| crystal | space group | theory | remark | result |
|---|---|---|---|---|
| Cu4Ti3S6 | P21/m | r2SCAN | the magnetic order is undecided | magnetic moment 0.10 μB per atom |
| Fe2Cr2O9 | C2/m | r2SCAN+U+rVV10 | - | calculated least direct gap 2.33 eV |
| ZrMoMn | Imma | r2SCAN | - | magnetic moment 0.00 μB per atom |
| Te2Se4 | C2/m | HSE06 | - | calculated least direct gap 1.27 eV |